Simulation summary

one-shot HSE06 on r2SCAN+rVV10 orbitals and geometries run on a free-standing (111) film of 5 cation layers cut from cubic (Fm-3m) ZrO2, with 2 × (O replaced by 2 F) on each face per 45 Å² cell (remark: not checked against measurements; the film left that phase as it relaxed, and what it became depends on the search) finished: excess energy normalised to surface area, averaged over both sides, taking the crystal and free HF and H2O at 0 K as zero = -0.653 J/m^2, energy above the monoclinic bulk (space group P21/c), with HF and H2O referenced to the free molecules at 0 K = -7.6 meV per cation
r2SCAN+rVV10 run on a free-standing (011) film of 5 cation layers cut from polar orthorhombic (Pmn21) HfO2, indexed on a 3.4 × 5.1 × 3.8 Å cell, with 1 HF taken up on each face per 43 Å² cell, faces named by its polarization as cut (remark: not checked against measurements; the film left that phase as it relaxed, and what it became depends on the search) finished: slab energy in excess of the bulk crystal and free HF at 0 K, divided by the total area of both surfaces = 0.362 J/m^2, formation energy relative to monoclinic P21/c bulk and gas-phase HF at 0 K = 208.2 meV per cation